Within r2SCAN meta-GGA, the (0001) face of intermetallic CsBaAu4 in P6/mmm is found to have a surface energy of 0.3 J/m2.

Within r²SCAN+rVV10, AsS3Tl3 in R3m is found to have a formation energy of -0.4 eV/atom.

Within r²SCAN+rVV10, AlGaPS in R3m is found to have a density of 3.17 g/cm³, an energy above competing phases of 33 meV/atom and a cohesive energy of 4.14 eV/atom.

BaBe2O3 (barium beryllium oxide) in Fddd was studied in r²SCAN+rVV10, where its calculated band gap equals 4.6 eV.